Relaxed structures from a DFT study of interstitial H near the interface of Al2O3 on In-terminated InAs(001)

They can include metastable forms and reference structures, such as a clean host or a free molecule. Learned potentials proposed many of the starting structures, and made any amorphous part.

A periodic cell (Al124As80H5In96O208, charge -1), relaxed in HSE06:
513
Lattice="12.2171 12.2171 0 -12.2171 12.2171 0 -0.1269 -0.2775 28.9809" pbc="T T T"
O -2.075 9.989 0.035
In 3.28 17.704 0.022
In -9.53 12.371 0.314
In 2.708 12.402 0.318
In -0.254 8.99 0.428
In -5.893 8.742 0.485
In 6.309 8.794 0.536
In -3.237 6.143 0.578
In 9.288 11.808 0.623
In 6.161 15.211 0.558
In -6.099 15.269 0.647
In -3.301 18.354 0.579
In -0.284 21.225 0.556
In -2.933 11.794 0.662
As 1.427 4.213 1.441
As 1.408 16.424 1.461
As 4.465 7.334 1.664
As 1.458 10.571 1.747
As 4.462 19.55 1.654
As 1.466 22.782 1.799
As 10.764 13.539 1.901
As -1.462 13.557 1.895
As -7.825 13.696 1.858
As 4.412 13.726 1.858
As -4.799 10.59 1.992
As 7.442 10.624 2.004
As -1.547 7.428 2.081
As 7.55 16.786 2.091
As -1.608 19.614 2.108
As -4.685 16.812 2.166
In 0.095 5.799 3.235
In 3.002 8.979 3.199
In 3.02 21.179 3.223
In 2.869 3.014 3.329
In 9.165 15.142 3.339
In 2.877 15.236 3.341
In 0.075 18.012 3.253
In -3.144 9.04 3.404
In 9.053 9.042 3.436
In -6.309 12.149 3.421
In 0.04 12.053 3.428
In 5.909 12.174 3.429
In -3.061 15.135 3.359
In 5.902 6.067 3.521
In 5.93 18.256 3.474
In 0.036 24.272 3.457
As 1.513 7.444 4.793
As 1.509 19.652 4.799
As -1.5 4.412 4.866
As 4.407 4.451 4.944
As -4.686 7.54 4.934
As -7.754 10.496 4.868
As 4.457 10.505 4.853
As -1.58 10.561 4.906
As -10.723 13.642 4.939
As -4.654 13.621 4.868
As 1.491 13.638 4.929
As 7.573 13.638 4.867
As -1.507 16.621 4.884
As 4.424 16.678 4.937
As -1.582 22.771 4.92
As 7.518 7.555 4.967
In -3.102 5.955 6.338
In -0.052 8.955 6.348
In -3.106 18.174 6.346
In -9.222 12.059 6.411
In -3.137 12.081 6.414
In 2.993 12.063 6.407
In 9.074 12.085 6.412
In -6.192 15.144 6.395
In 6.029 15.15 6.399
In -0.05 21.166 6.357
In -0.075 2.894 6.456
In 2.953 6.009 6.479
In -6.179 9.062 6.454
In 6.019 9.082 6.462
In -0.07 15.103 6.463
In 2.962 18.221 6.48
As -1.603 7.463 7.909
As 1.441 10.53 7.889
As -7.69 13.586 7.932
As 4.527 13.59 7.93
As -4.647 16.677 7.898
As 7.576 16.677 7.903
As -1.599 19.675 7.915
As 1.443 22.743 7.892
As 1.432 4.437 7.972
As 4.54 7.508 7.969
As -4.658 10.582 7.982
As 7.554 10.59 7.982
As -1.63 13.605 7.962
As 10.588 13.603 7.951
As 1.438 16.651 7.977
As 4.544 19.723 7.973
In -9.188 9.085 9.433
In 3.026 9.086 9.426
In -0.091 12.043 9.43
In -9.237 15.11 9.45
In -3.129 21.213 9.441
In -0.092 24.262 9.422
In -0.143 5.912 9.485
In -3.124 8.995 9.451
In -6.173 12.118 9.525
In 6.039 12.119 9.525
In 2.984 15.107 9.458
In 9.062 15.146 9.459
In -3.155 15.164 9.463
In -0.135 18.13 9.492
In -6.159 18.166 9.487
In 6.066 18.168 9.493
As 1.5 7.472 10.819
As 1.501 19.692 10.837
As 1.412 1.375 10.963
As -4.63 7.479 11.023
As -1.599 10.537 10.965
As -7.732 10.614 11.03
As 4.482 10.614 11.028
As 1.419 13.588 10.973
As -4.665 13.692 11.033
As 7.56 13.669 11.039
As -7.688 16.591 10.982
As 4.538 16.589 10.988
As -4.629 19.691 11.008
As -1.602 22.753 10.952
As -1.65 4.378 11.064
As -1.649 16.611 11.081
In 0.055 9 12.343
In 0.029 21.215 12.346
In 2.953 5.949 12.383
In 2.964 18.167 12.389
In -6.178 9.042 12.507
In 6.027 9.02 12.486
In -3.1 12.131 12.468
In 9.106 12.089 12.48
In -0.117 2.808 12.574
In -3.118 5.968 12.609
In -9.257 12.184 12.555
In 2.959 12.171 12.572
In -0.113 15.029 12.575
In 6.017 15.122 12.643
In -3.126 18.202 12.624
In -6.202 15.149 12.65
As -1.334 7.444 13.846
As 4.353 7.543 13.876
As -4.722 10.713 13.925
As 7.487 10.661 13.942
As -1.382 19.72 13.893
As 4.383 19.739 13.894
As 1.432 4.436 13.964
As 1.421 10.552 13.983
As 1.452 16.647 13.968
As 1.414 22.783 13.964
As 10.648 13.439 14.192
As -1.558 13.453 14.193
As -7.782 13.64 14.211
As 4.462 13.611 14.215
As 7.471 16.728 14.193
As -4.779 16.776 14.214
In -3.03 9.06 14.998
H -4.165 7.716 15.232
In 9.212 9.154 15.156
In -3.457 14.818 15.369
In 8.76 14.788 15.409
In -9.279 9.143 15.522
In 3.184 15.503 15.543
In 0.013 18.163 15.52
In 3.154 3.315 15.556
In -0.013 5.917 15.556
In 5.648 6.054 15.617
In 2.91 9.131 15.584
In 5.735 18.23 15.588
H -3.948 19.917 15.635
In -0.237 11.622 15.713
In -6.357 11.914 15.69
In 5.872 11.883 15.736
In -0.207 23.88 15.716
O 7.187 13.53 16.041
O -5.028 13.561 15.997
O -7.48 10.094 16.106
O 4.74 10.095 16.105
O -1.319 9.891 16.156
O -1.226 22.125 16.269
O 3.975 5.038 16.521
O 4.022 17.237 16.492
O -1.347 5.039 16.735
O -1.322 17.357 16.743
O -5.799 7.574 16.844
O 6.407 7.557 16.895
O 1.382 6.724 16.95
O 3.817 7.705 17.047
O 1.403 18.922 16.977
O 3.793 19.915 17.129
Al -7.041 8.762 17.183
Al 5.19 8.779 17.194
O -11.052 12.274 17.227
O 1.139 12.257 17.216
O 8.307 9.799 17.267
O 2.402 14.797 17.344
O 2.37 2.59 17.351
O -2.615 7.581 17.361
O -3.738 9.716 17.369
O 8.913 14.848 17.448
O -3.289 14.879 17.414
O 1.695 9.593 17.51
O 1.742 21.826 17.47
Al 3.008 6.16 17.609
Al -4.306 8.025 17.644
Al 7.963 8.061 17.585
Al 3.046 18.316 17.578
O -2.469 19.937 17.602
Al -2.46 5.864 17.72
Al -1.729 9.164 17.717
O -0.771 1.759 17.801
O -4.107 5.264 17.829
Al 7.248 13.545 17.811
Al -4.958 13.568 17.762
O -0.752 14.028 17.799
O -4.047 17.548 17.849
Al -2.407 18.163 17.758
O -6.207 12.279 17.911
Al 0.927 13.87 17.936
Al -1.479 21.404 17.853
Al 0.91 1.664 17.952
O 5.998 12.265 17.966
Al 1.188 8.048 18.142
Al 1.335 20.272 18.128
Al -10.368 11.127 18.378
Al 1.818 11.12 18.396
O -3.558 12.677 18.428
Al 8.662 10.933 18.54
O 8.655 12.653 18.47
O -6.478 9.613 18.573
O 5.675 9.614 18.62
Al -3.519 10.965 18.576
Al -4.007 15.983 18.573
Al 8.194 15.952 18.611
O -0.479 8.272 18.655
Al 9.976 13.948 18.73
Al -2.23 13.972 18.706
O -5.494 14.99 18.733
O 10.423 10.645 18.815
O -1.763 10.658 18.778
O 6.707 14.967 18.782
O -8.789 11.447 18.888
O 3.4 11.464 18.882
O 2.625 17.076 18.943
O -0.215 20.656 18.908
Al 2.915 3.127 18.967
O 2.598 4.857 18.953
Al -7.113 11.217 18.966
Al 5.067 11.222 19.03
Al 2.938 15.333 18.968
O 2.478 7.335 19.186
O -4.702 7.694 19.329
O 7.56 7.707 19.304
O 2.437 19.551 19.298
O -6.686 17.33 19.421
O -2.218 5.848 19.472
O 5.525 17.327 19.497
O -2.157 18.114 19.497
O 1.573 2.134 19.614
O 1.587 14.351 19.588
O -3.016 3.002 19.878
Al 6.39 6.494 19.878
O -11.437 11.521 19.869
O 0.778 11.596 19.87
O -3.008 15.258 19.856
Al -5.847 6.492 19.966
O 8.016 10.213 19.96
O -4.22 10.258 19.973
Al -6.43 15.746 20.039
Al -1.021 11.508 20.138
O -7.993 14.842 20.069
O 4.22 14.845 20.11
Al 5.792 15.736 20.098
Al -5.665 9.16 20.2
Al 6.549 9.152 20.204
Al 11.187 11.505 20.159
O 0.264 6.241 20.278
O 5.272 7.795 20.342
O -1.624 13.147 20.297
O 10.635 13.153 20.319
O 0.248 18.382 20.347
Al 1.938 5.681 20.411
O -6.964 7.825 20.36
H 0.843 9.02 20.382
Al 1.954 17.888 20.417
O -0.672 3.434 20.492
Al -1.043 5.099 20.535
Al 3.559 7.932 20.473
Al -0.566 7.958 20.483
O -0.674 15.594 20.508
Al -1.07 17.245 20.556
Al -0.581 20.021 20.562
Al 3.548 20.115 20.551
O -6.7 10.771 20.74
O -2.385 8.203 20.817
O 5.517 10.769 20.799
Al -3.138 18.826 20.84
Al -3.11 6.61 20.854
Al 0.832 14.978 21.043
O -2.324 20.375 20.957
Al 0.818 2.815 21.068
O -9.255 9.408 21.225
O -4.74 18.275 21.222
O -4.721 6.079 21.28
O 2.997 9.387 21.269
Al -2.112 2.402 21.375
Al -3.298 9.73 21.416
Al 8.917 9.733 21.427
Al 1.535 12.101 21.445
Al -10.691 12.157 21.404
Al -2.131 14.6 21.363
O 3.068 6.55 21.455
O -1.629 10.544 21.509
O 10.594 10.534 21.527
O 3.102 18.704 21.499
O 1.709 4.25 21.6
O -8.934 12.296 21.598
O 3.288 12.292 21.62
O -6.294 13.285 21.642
Al -7.991 13.847 21.621
O -5.538 15.787 21.569
O 6.71 15.795 21.614
O 1.709 16.424 21.571
O 5.928 13.303 21.673
Al 4.221 13.84 21.659
O -2.057 5.546 21.891
O -4.88 8.812 21.93
O 7.356 8.803 21.932
Al -8.148 10.648 21.903
O -2.099 17.738 21.88
O 0.291 20.494 21.957
O 0.833 1.396 22.106
Al 1.329 9.101 22.101
Al 4.03 10.616 22.051
O 0.821 13.581 22.116
O -0.143 8.047 22.172
Al -5.624 11.724 22.24
Al 6.582 11.72 22.211
O 8.265 11.173 22.338
O -3.464 13.889 22.341
O 0.813 10.815 22.4
O -3.95 11.15 22.372
O 8.782 13.895 22.355
O 0.838 23.146 22.448
Al 1.651 21.546 22.505
Al -5.158 14.382 22.599
Al 7.085 14.378 22.636
Al -5.107 5.142 22.744
Al -5.149 17.361 22.687
O -1.209 2.954 22.936
Al 4.021 6.439 22.916
O -8.372 14.91 22.907
O -1.256 15.195 22.943
O 5.264 5.177 22.959
O 3.858 14.91 22.95
O 5.294 17.386 23.012
Al 4.035 18.614 22.97
O 4.823 7.938 23.147
Al -0.821 10.774 23.098
O -6.872 10.92 23.147
Al -0.798 22.972 23.093
O -7.386 7.902 23.168
O 5.408 10.931 23.212
Al 1.486 16.79 23.344
Al 1.557 4.578 23.411
Al -5.676 8.151 23.382
Al 6.524 8.173 23.373
Al -3.245 12.421 23.444
Al 8.978 12.413 23.441
O 0.118 17.828 23.424
O -3.718 4.352 23.542
O 0.132 5.526 23.528
O 10.855 12.417 23.512
O -1.376 12.451 23.482
O -3.777 16.569 23.512
Al -1.75 4.947 23.613
O 1.7 8.32 23.631
O -9.216 10.377 23.587
Al -0.167 13.916 23.647
Al -1.798 17.169 23.588
Al -0.133 1.68 23.655
O 3.063 10.573 23.673
Al -0.034 7.347 23.82
O -5.079 12.796 23.779
O 7.178 12.821 23.81
Al 0.014 19.644 23.814
O 1.799 20.42 23.816
Al 4.81 15.949 23.93
Al -7.43 15.955 23.888
O -5.016 18.84 23.932
O -4.968 6.628 23.984
O 2.835 17.768 24.032
O 2.892 5.634 24.05
O -5.87 15.072 24.176
O 6.376 15.1 24.214
O -0.715 21.575 24.164
O 1.139 3.096 24.275
O -1.749 6.7 24.347
O -0.887 9.512 24.275
O 1.07 15.349 24.261
O -1.762 18.941 24.297
Al -7.961 11.271 24.434
Al 4.354 11.385 24.509
Al 2.533 9.276 24.854
O 8.941 11.315 24.939
O -5.63 9.084 24.959
O 6.57 9.071 24.979
O -3.293 11.403 24.979
O -7.75 12.859 25.048
Al -3.857 3.639 25.146
O 4.604 12.985 25.095
Al -3.941 15.861 25.115
Al 2.652 21.357 25.067
O 0.614 0.881 25.255
O 0.572 13.142 25.251
Al -5.729 13.482 25.328
O -2.2 16.38 25.343
O -2.121 4.126 25.362
Al 6.517 13.53 25.363
O 4.476 4.443 25.519
Al -4.707 10.464 25.533
Al 7.488 10.469 25.536
O 0.404 7.594 25.646
O 4.5 16.751 25.559
Al 3.658 6.102 25.723
O 3.435 7.935 25.662
Al 3.362 18.15 25.718
Al -5.054 18.618 25.707
O 0.43 19.762 25.687
Al -4.853 6.423 25.772
O -8.004 10.115 25.769
O 4.286 10.264 25.842
O 3.579 19.937 25.768
Al 1.335 2.429 25.883
Al -0.26 9.323 25.903
O 1.395 10.214 25.939
O 8.198 14.244 25.929
O -4.066 14.25 25.911
Al 1.309 14.68 25.867
Al -0.253 21.454 25.894
Al -1.924 19.062 26.012
O 1.43 22.352 25.999
Al -1.721 6.893 26.066
Al 5.072 8.557 26.086
O -4.929 4.65 26.179
Al -7.002 8.415 26.154
O -5.771 11.713 26.215
O -5.041 16.86 26.15
O 5.509 6.813 26.253
O 6.514 11.762 26.27
Al -11.545 11.751 26.42
Al 0.665 11.808 26.423
O -0.836 23.094 26.439
O -3.426 7.11 26.519
Al 9.703 11.173 26.54
O -3.629 19.314 26.466
O -6.33 6.871 26.554
O -0.838 10.945 26.57
Al -2.521 11.212 26.564
Al -8.124 13.542 26.626
Al 4.154 13.644 26.67
O -6.591 14.4 26.702
O 2.769 14.569 26.711
Al -6.603 16.176 26.746
O -9.461 14.516 26.787
O 5.683 14.521 26.777
Al -1.322 16.245 26.845
Al 5.684 16.324 26.782
Al -1.258 4.043 26.872
O -3.748 9.945 26.909
O 8.424 9.975 26.94
O -1.564 20.598 26.862
O 0.227 3.123 27.032
O -0.694 5.715 27.022
O 2.459 5.768 27.032
O -1.428 8.413 27.006
O 0.199 15.384 27.014
O -0.871 17.941 27.031
Al 0.874 6.649 27.093
Al -7.103 10.943 27.095
O 2.262 17.876 27.073
Al 5.187 11.004 27.175
Al 0.705 18.82 27.157
Al -3.518 14.038 27.623
Al 8.763 14.017 27.625
O -6.7 9.374 27.713
O 5.529 9.365 27.718
O -2.811 12.431 27.743
O 9.522 12.426 27.706
Al -3.091 8.563 27.773
O -8.172 12.131 27.751
O 4.127 12.232 27.804
Al -3.144 20.785 27.755
O -2.102 2.895 27.944
O -2.131 15.098 27.919
O -11.27 12.536 28.011
O 0.991 12.614 27.999
H -2.934 5.077 28.111
H -3.106 17.259 28.103
O -7.207 16.477 28.378
O 5.012 16.525 28.409
O 1.023 7.573 28.522
O 0.895 19.78 28.55
In -0.238 2.049 28.812
In -0.245 14.297 28.808
O -4.185 7.725 28.943
O 7.597 13.845 28.877
O -4.693 13.964 28.86
O -4.227 19.946 28.928
In 3.17 5.228 28.969
O -2.19 21.919 28.962
